Relaxed structures from a DFT study of these cases:
- the reaction YH2* + F* + H2(g) → YH3* + HF(g) at a top Y atom (originally bonded to 3 O and 3 F) on fluorinated bixbyite Y2O3(111), with 3.1 F per nm²
- the reaction YH3* → Y vacancy + YH3(g) at a top Y atom (originally bonded to 3 O and 3 F) on fluorinated bixbyite Y2O3(111), with 3.1 F per nm²
- the reaction Y* + 3 F* → Y vacancy + YF3(g) at a top Y atom (originally bonded to 3 O and 3 F) on fluorinated bixbyite Y2O3(111), with 3.1 F per nm²
- the reaction Y* + 3 F* + 3 H2(g) → Y vacancy + YH3(g) + 3 HF(g) at a top Y atom (originally bonded to 3 O and 3 F) on fluorinated bixbyite Y2O3(111), with 3.1 F per nm²
- the reaction YH2* + F* + SiH4(g) → YH3* + SiH3F(g) at a top Y atom (originally bonded to 3 O and 3 F) on fluorinated bixbyite Y2O3(111), with 3.1 F per nm²
- the reaction Y* + 3 F* + 3 SiH4(g) → Y vacancy + YH3(g) + 3 SiH3F(g) at a top Y atom (originally bonded to 3 O and 3 F) on fluorinated bixbyite Y2O3(111), with 3.1 F per nm²
- a top Y atom (originally bonded to 3 O and 3 F) carrying 2 H (the surface has 2 F fewer) on fluorinated bixbyite Y2O3(111), with 3.1 F per nm²
- a top Y atom (originally bonded to 3 O and 3 F) carrying 3 H (the surface has 3 F fewer) on fluorinated bixbyite Y2O3(111), with 3.1 F per nm²

They can include metastable forms and reference structures, such as a clean host or a free molecule. Learned potentials proposed many of the starting structures, and made any amorphous part.

A slab (F9H3O66Y48), relaxed in r2SCAN+rVV10 with the first 43 atoms held:
126
Lattice="14.9658 0 0 -7.4829 12.9608 0 0 0 27.5" pbc="T T F"
F 4.047 0.017 6.001
F 12.923 3.493 6
F 5.474 9.456 6.006
F 0.049 6.609 6.212
F -1.782 9.61 6.212
F 1.732 9.696 6.212
O 3.622 6.319 6.573
O -3.82 6.661 6.574
O 0.197 12.935 6.573
O 10.936 0.109 6.799
O 9.258 3.16 6.781
O 2.113 3.43 6.799
O 5.593 3.358 6.781
O 7.597 6.435 6.781
O 9.4 9.412 6.8
Y -1.973 5.538 7.064
Y 3.67 8.479 7.064
Y -1.698 11.896 7.064
Y 3.773 2.04 7.223
Y 7.346 2.067 7.154
Y 11.31 2.242 7.223
Y 9.499 5.325 7.154
Y 5.602 5.561 7.154
Y 7.366 8.671 7.223
Y 0 8.637 7.348
Y 1.765 5.469 7.401
Y -3.626 8.694 7.401
Y 1.86 11.75 7.401
Y 0.272 2.369 7.498
Y -5.563 11.536 7.499
Y 5.291 12.004 7.497
O 1.866 0.789 7.745
O 13.347 1.215 7.743
O 7.237 10.947 7.746
O 5.519 0.789 8.097
O 11.52 4.381 8.097
O -0.263 4.499 8.07
O 5.409 7.783 8.095
O 3.713 10.479 8.072
O -3.451 10.934 8.072
O -1.658 7.551 8.281
O 1.77 7.746 8.28
O -0.112 10.617 8.281
O 7.582 2.316 9.299
O 5.699 5.233 9.299
O 9.167 5.404 9.299
O 11.037 1.945 9.459
O 3.651 2.426 9.46
O 7.76 8.582 9.459
O 2.038 5.151 9.617
O -4.039 8.616 9.618
O 2 12.146 9.618
O 0.249 2.139 9.718
O -5.752 11.671 9.718
O 5.502 12.102 9.717
Y 2.119 0.934 10.094
Y 13.095 1.363 10.092
Y 7.234 10.655 10.094
Y 5.634 1.336 10.187
Y 10.989 4.207 10.187
Y 5.825 7.409 10.186
Y 0.004 4.32 10.299
Y 7.483 4.317 10.346
Y -3.742 10.793 10.3
Y 3.736 10.801 10.3
Y 9.144 1.223 10.457
Y 3.972 4.426 10.457
Y 1.874 7.282 10.512
Y 9.332 7.303 10.457
Y -2.111 7.692 10.512
Y 0.236 10.939 10.512
O -0.236 6.484 10.885
O 1.983 9.51 10.885
O -1.748 9.919 10.886
O 4.027 0.012 10.988
O 12.939 3.477 10.987
O 5.482 9.463 10.988
O 7.205 0.055 11.172
O 11.312 6.209 11.172
O 3.93 6.688 11.171
O 5.79 3.225 11.373
O 9.275 3.398 11.373
O 7.383 6.33 11.373
O 13.182 0.871 12.331
O 1.649 1.105 12.333
O 7.617 10.976 12.333
O 9.55 0.848 12.548
O 0.27 4.126 12.521
O 3.444 4.262 12.548
O 9.454 7.843 12.548
O -4.043 10.66 12.522
O 3.771 11.127 12.522
O 1.628 7.45 12.838
O -1.843 7.821 12.838
O 0.214 10.642 12.838
Y -0.232 6.251 13.118
Y 2.182 9.63 13.119
Y -1.952 10.031 13.119
Y -1.769 3.164 13.197
Y 5.625 9.842 13.198
Y -3.856 12.907 13.198
Y 7.482 12.958 13.223
Y 3.645 6.408 13.402
Y -3.754 6.595 13.402
Y 0.107 12.91 13.402
Y 11.3 0.152 13.549
Y 1.966 3.093 13.549
Y 9.358 3.066 13.524
Y 5.461 3.319 13.524
Y 7.628 6.567 13.524
Y 9.181 9.707 13.55
O -2.088 5.204 13.814
O 4.016 8.546 13.815
O -1.93 12.162 13.815
O 7.359 2.187 13.887
O 9.389 5.276 13.887
O 5.7 5.489 13.886
O 3.813 1.971 14.052
O 11.35 2.313 14.051
O 7.285 8.669 14.052
H -0.075 2.029 14.382
H 5.76 11.879 14.381
H -5.687 12.006 14.382
F 1.932 5.2 14.566
F -3.941 8.686 14.565
F 2.011 12.029 14.566

A slab (F9H3O66Y48), relaxed in r2SCAN+rVV10 with the first 43 atoms held:
126
Lattice="14.9658 0 0 -7.4829 12.9608 0 0 0 27.5" pbc="T T F"
F 4.047 0.017 6.001
F 12.923 3.493 6
F 5.474 9.456 6.006
F 0.049 6.609 6.212
F -1.782 9.61 6.212
F 1.732 9.696 6.212
O 3.622 6.319 6.573
O -3.82 6.661 6.574
O 0.197 12.935 6.573
O 10.936 0.109 6.799
O 9.258 3.16 6.781
O 2.113 3.43 6.799
O 5.593 3.358 6.781
O 7.597 6.435 6.781
O 9.4 9.412 6.8
Y -1.973 5.538 7.064
Y 3.67 8.479 7.064
Y -1.698 11.896 7.064
Y 3.773 2.04 7.223
Y 7.346 2.067 7.154
Y 11.31 2.242 7.223
Y 9.499 5.325 7.154
Y 5.602 5.561 7.154
Y 7.366 8.671 7.223
Y 0 8.637 7.348
Y 1.765 5.469 7.401
Y -3.626 8.694 7.401
Y 1.86 11.75 7.401
Y 0.272 2.369 7.498
Y -5.563 11.536 7.499
Y 5.291 12.004 7.497
O 1.866 0.789 7.745
O 13.347 1.215 7.743
O 7.237 10.947 7.746
O 5.519 0.789 8.097
O 11.52 4.381 8.097
O -0.263 4.499 8.07
O 5.409 7.783 8.095
O 3.713 10.479 8.072
O -3.451 10.934 8.072
O -1.658 7.551 8.281
O 1.77 7.746 8.28
O -0.112 10.617 8.281
O 7.607 2.298 9.314
O 5.712 5.229 9.303
O 9.173 5.401 9.314
O 11.041 1.928 9.486
O 3.637 2.423 9.46
O 7.754 8.6 9.478
O 2.048 5.159 9.61
O -4.019 8.607 9.627
O 1.976 12.146 9.636
O 0.291 2.236 9.668
O -5.686 11.588 9.679
O 5.388 12.089 9.683
Y 2.033 0.879 10.102
Y 13.199 1.328 10.075
Y 7.228 10.755 10.115
Y 5.581 1.357 10.164
Y 11.002 4.185 10.189
Y 5.839 7.432 10.188
Y 0.005 4.337 10.287
Y -3.719 10.79 10.297
Y 3.717 10.792 10.296
Y 7.489 4.314 10.352
Y 9.16 1.22 10.497
Y 3.973 4.418 10.45
Y 1.879 7.253 10.486
Y 9.325 7.319 10.467
Y -2.109 7.691 10.517
Y 0.23 10.941 10.503
H -7.475 12.955 10.822
O -0.234 6.499 10.882
O 1.933 9.493 10.868
O -1.712 9.917 10.939
O 4.017 0.011 10.997
O -2.004 3.483 10.976
O 5.445 9.482 11.008
O 7.157 0.062 11.148
O 11.316 6.201 11.188
O 3.938 6.692 11.17
O 5.794 3.224 11.38
O 9.287 3.357 11.414
O 7.385 6.327 11.385
O 13.11 0.95 12.32
O 1.745 1.191 12.357
O 7.598 10.848 12.367
O 0.273 4.144 12.532
O -4.048 10.648 12.518
O 3.454 4.264 12.551
O 9.452 7.834 12.58
O 3.693 11.131 12.606
O 9.491 0.737 12.693
O 1.636 7.399 12.814
O -1.836 7.82 12.846
O 0.28 10.726 12.995
Y -7.448 12.953 12.978
Y -0.236 6.25 13.115
Y 2.162 9.525 13.054
Y -1.752 3.195 13.185
Y 5.623 9.826 13.218
Y -1.999 10.019 13.165
Y -3.908 12.925 13.201
Y 7.393 0.042 13.298
Y 11.457 0.235 13.446
Y 3.657 6.392 13.403
Y -3.75 6.597 13.403
Y 5.437 3.349 13.529
Y 7.634 6.567 13.538
Y 1.974 3.097 13.565
Y 9.348 3.072 13.567
Y 9.159 9.714 13.563
O -2.085 5.216 13.836
O 3.996 8.532 13.839
O -2 12.15 13.849
O 7.328 2.217 13.91
O 9.392 5.267 13.919
O 5.699 5.503 13.908
O 3.832 1.981 14.095
O 11.349 2.337 14.068
O 7.272 8.647 14.107
H -0.087 1.992 14.297
H 5.767 11.935 14.3
F -5.737 12.017 14.31
F -3.864 8.741 14.55
F 1.961 5.21 14.592

A slab (F9H3O66Y48), relaxed in r2SCAN+rVV10 with the first 43 atoms held:
126
Lattice="14.9658 0 0 -7.4829 12.9608 0 0 0 27.5" pbc="T T F"
F 4.047 0.017 6.001
F 12.923 3.493 6
F 5.474 9.456 6.006
F 0.049 6.609 6.212
F -1.782 9.61 6.212
F 1.732 9.696 6.212
O 3.622 6.319 6.573
O -3.82 6.661 6.574
O 0.197 12.935 6.573
O 10.936 0.109 6.799
O 9.258 3.16 6.781
O 2.113 3.43 6.799
O 5.593 3.358 6.781
O 7.597 6.435 6.781
O 9.4 9.412 6.8
Y -1.973 5.538 7.064
Y 3.67 8.479 7.064
Y -1.698 11.896 7.064
Y 3.773 2.04 7.223
Y 7.346 2.067 7.154
Y 11.31 2.242 7.223
Y 9.499 5.325 7.154
Y 5.602 5.561 7.154
Y 7.366 8.671 7.223
Y 0 8.637 7.348
Y 1.765 5.469 7.401
Y -3.626 8.694 7.401
Y 1.86 11.75 7.401
Y 0.272 2.369 7.498
Y -5.563 11.536 7.499
Y 5.291 12.004 7.497
O 1.866 0.789 7.745
O 13.347 1.215 7.743
O 7.237 10.947 7.746
O 5.519 0.789 8.097
O 11.52 4.381 8.097
O -0.263 4.499 8.07
O 5.409 7.783 8.095
O 3.713 10.479 8.072
O -3.451 10.934 8.072
O -1.658 7.551 8.281
O 1.77 7.746 8.28
O -0.112 10.617 8.281
O 7.571 2.313 9.316
O 5.651 5.211 9.324
O 9.156 5.397 9.304
O 11.047 1.942 9.476
O 3.646 2.43 9.495
O 7.76 8.597 9.469
O 2.057 5.173 9.639
O -4.041 8.599 9.603
O 1.977 12.134 9.63
O 0.305 2.255 9.682
O -5.689 11.59 9.67
O 5.401 12.082 9.677
Y 2.03 0.866 10.077
Y 13.183 1.319 10.124
Y 7.231 10.774 10.129
Y 5.615 1.336 10.179
Y 11.017 4.175 10.198
Y 5.863 7.447 10.168
Y 7.482 4.321 10.342
Y -0.015 4.352 10.283
Y -3.726 10.769 10.262
Y 3.724 10.79 10.301
Y 9.16 1.223 10.469
Y 3.946 4.403 10.531
Y 1.88 7.286 10.502
Y 9.322 7.308 10.453
Y -2.139 7.702 10.481
Y 0.231 10.933 10.519
O -0.224 6.563 10.849
H 0.007 0.037 10.851
O 1.96 9.481 10.946
O -1.742 9.908 10.886
O -1.983 3.485 11.014
O 5.477 9.473 10.997
O -3.441 12.927 10.951
O 7.191 0.053 11.187
O 11.312 6.2 11.172
O 3.956 6.699 11.177
O 5.756 3.236 11.437
O 9.267 3.401 11.388
O 7.38 6.328 11.381
O 12.991 0.893 12.335
O 1.868 1.13 12.326
O 7.631 10.872 12.381
O 0.37 4.272 12.525
O -4.039 10.655 12.513
O 3.751 11.129 12.53
O 9.507 0.861 12.588
O 9.455 7.842 12.558
O 3.434 4.296 12.806
O -1.892 7.844 12.799
O 0.188 10.631 12.857
Y -0.314 6.331 13.043
O 1.676 7.348 13.003
Y -0.048 0.082 13.059
Y -1.959 10.021 13.121
Y -3.876 12.776 13.107
Y 2.192 9.678 13.176
Y 5.667 9.895 13.2
Y -1.76 3.119 13.291
Y 3.812 6.532 13.319
Y -3.754 6.588 13.401
Y 0.095 12.905 13.399
Y 1.755 2.922 13.466
Y 9.349 3.065 13.543
Y 7.694 6.593 13.525
Y 11.291 0.166 13.568
Y 5.498 3.401 13.557
Y 9.147 9.719 13.563
O -2.064 5.236 13.842
O -1.957 12.185 13.822
O 7.315 2.204 13.935
O 9.411 5.276 13.912
O 5.776 5.504 13.916
O 4.043 8.608 13.855
O 11.304 2.327 14.124
O 7.284 8.653 14.105
F 3.836 1.926 14.208
O -0.056 2.01 14.185
H 5.775 11.911 14.309
H -5.675 12.016 14.304
F 1.979 11.918 14.546
F -3.895 8.707 14.552
